When neutral Ru on the Co site (Ru(Co)) in tetragonal CoCrRu2 (P4/mmm, no. 123) (32-atom cell, from the pure elements) is calculated with r2SCAN+rVV10 (remark: doubtful), the formation enthalpy is 0.0 eV.

When a substitutional W impurity at the Nb site (W(Nb)) in 2H-niobium(IV) sulfide (1 in 8) is calculated with r2SCAN+rVV10 (remark: doubtful: it includes the strain energy of another functional's geometry), the energy of substitution is 0.9 eV.

When tetragonal AgAlMg2Te4 (I-42m, no. 121) is calculated with DD-PBE0, the computed widest band gap in the vicinity of the Fermi level is 2.791 eV and the computed occupied-unoccupied gap is 2.791 eV.

When the neutral B interstitial (B(i)) in tetragonal CaGa2GePd (I4mm, no. 107) (25-atom cell, from the pure elements) is calculated with PBEsol, the formation enthalpy is 2.1 eV.

We ran PBEsol on tetragonal GaIn2Mg5 (I4/mmm, no. 139) (remark: without LO-TO splitting) and found that its ω_max(Γ) is 254 1/cm.

We ran PBEsol on a substitutional Bi impurity at the Se site (Bi(Se)) (site 7 of 7) in a sheet of ordered SnS0.25Se1.75 (1 in 21) (remark: doubtful) and found that its energy of substitution is 1.6 eV.

We ran r2SCAN+D4 on orthorhombic AsLa2Te (Pmmn, no. 59) (remark: doubtful: it includes the strain energy of another functional's geometry) and found that its formation enthalpy is -1.9 eV per atom.

We ran r2SCAN+rVV10 on a neutral Sb interstitial in La2Ni4AuSb3 (P-4m2) (30-atom cell, from the pure elements) (remark: doubtful: it includes the strain energy of another functional's geometry) and found that its formation enthalpy is 2.1 eV.

We ran r2SCAN+D3(BJ) on monoclinic BrClOOs (C2/c, no. 15) and found that its electronic density of states near the Fermi level (within about 0.4 eV) is 0.252 states/eV per atom and its E_mix (ref. OsOCl2 and OsOBr2, both Immm) is 0.928 meV atom⁻¹.

When a neutral vacant N site (Va(N)) (next to 3 Hf and 1 Ti) in rhombohedral ordered Hf0.5Ti0.5N (R3m, no. 160) (28-atom cell) is calculated with r²SCAN, the electronic density of states near the Fermi level (within about 0.4 eV) is 0.378 states/eV per atom.

When tetragonal IrTa (P4/mmm, no. 123) is calculated with LDA, the electronic density of states near the Fermi level (within about 0.2 eV) is 0.701 states/eV per atom and the average band velocity magnitude at EF is 6.672 10⁵ m/s.

We ran HSE06 on a neutral vacant Se site (Va(Se)) in a sheet of PdPtSeTe3 (24-atom cell) (remark: doubtful) and found that its E_vac − EF is 5.5 eV.

When orthorhombic FeLiO3(100) surface (Pnna, no. 52) (7.1 Å film) is calculated with PBEsol (remark: not the ground state), the E_vac − EF is 6.4 eV.

When rhombohedral C2Nb3 (R-3c, no. 167) is calculated with r²SCAN, the electronic density of states near the Fermi level (within about 0.4 eV) is 0.421 states/eV per atom.

We ran SevenNet-0 (machine-learned potential) on orthorhombic Ga2MgZn6 (Immm, no. 71) and found that its average volume per atom is 17 Å3/atom.

When a substitutional Cd impurity at the Si site (Cd(Si)) in tetragonal Co2Si2Zr (I4/mmm, no. 139) (1 in 10) is calculated with r2SCAN+SOC, the electronic density of states near the Fermi level (within about 0.4 eV) is 0.521 states/eV per atom.

When a free-standing 2D crystal of S3SeSnTi is calculated with HSE06 (remark: doubtful), the EA is 5.3 eV.

We ran PBEsol on BaSiO3 (R-3m) and found that its average volume per atom is 12 Å3/atom.

We ran r2SCAN+rVV10 on monoclinic Al6Pd5 (C2/m, no. 12) (remark: doubtful: it includes the strain energy of another functional's geometry) and found that its formation enthalpy is -0.8 eV per atom.

We ran rev-vdW-DF2+SOC on Fe substituting for Ti in 1T-TiSe2 (P-3m1) (1 in 9) and found that its electronic density of states near the Fermi level (within about 0.4 eV) is 0.432 states/eV per atom, its cell spin magnetic moment is 1.229 μ_B, its highest spin moment of any atom is 1.344 μ_B and its maximum absolute m_orb over all atomic sites is 0.119 μ_B.

When hexagonal palladium monotelluride(10-10) surface (14.4 Å film) is calculated with WC, the electronic density of states near the Fermi level (within about 0.2 eV) is 0.492 states/eV per atom.

When a free-standing 2D crystal of monoclinic BrCoS (C2/m, no. 12) (1 layer) is calculated with LDA, the EA is 5.1 eV.

When monoclinic GeSi5 (P2/c, no. 13) is calculated with BLYP (remark: doubtful: it includes the strain energy of another functional's geometry), the formation enthalpy is 0.0 eV per atom.

When hexagonal Cr2Mo3N5 (P-6m2, no. 187) is calculated with r²SCAN, the unit cell dimension a is 2.796 Å and the lattice constant c is 13.70 Å.